* NH4Cl phase III: B3LYP incompressibility 21 GPa [measured: NH4Cl (solid, Pm-3m): bulk modulus = 19.1 GPa (single crystal, 298 K, from single-crystal elastic constants, cubic)]